Calculated properties

entrance-channel complex of the gas-phase AlF$_3$ + CH$_3$SH → Al(CH$_3$S)F$_2$ + HF protolysis, singlet; ωB97X-D3(BJ); Al-F bond length (bond that breaks during the reaction) 1.66 Å; MBO of the Al–F bond that breaks in the reaction 1.05; H-S bond length (bond that breaks during the reaction) 1.34 Å; MBO of the H–S bond that breaks in the reaction 0.94; d(Al–S) for the bond formed by the reaction 2.40 Å; Al–S Mayer BO (bond made in the reaction) 0.57
post-reaction complex of the ligand exchange GaH$_2$F + AlH$_3$ → GaH$_3$ + AlH$_2$F in the gas phase, singlet; ωB97X-D3(BJ); d(Al–F) for the bond formed by the reaction 1.66 Å; Al–F Mayer BO (bond made in the reaction) 1.08
TS of the ligand exchange ReF6(g) + AlCl3(g) → ReClF5(g) + AlCl2F(g), doublet spin state, step 2 of the 2-step pathway; ωB97X-D3(BJ); d(Al–F) for the bond formed by the reaction 1.71 Å; Al–F Mayer BO (bond made in the reaction) 0.85